bare α-Al2O3(0001), surface Al atom (bonded to 3 O, and to C and Al of the adsorbate; 0.4 Å above the adsorbate-free surface's top heavy atom) beside intact adsorbed AlEt3, coverage 0.73 per nm²
functional: r2SCAN ΔSCF on r2SCAN+rVV10 geometries
remark: its lab check passed, but had no case like this; at best metastable, as a reacted form is lower
aluminum 2p3/2 core-electron binding energy shift (ΔCEBE) from the same level in the substrate: -0.60 eV
Al 2p3/2 BE shift from the substrate line (initial-state part only): -0.77 eV
relaxation contribution to the Al 2p3/2 chemical shift with respect to the substrate peak: 0.17 eV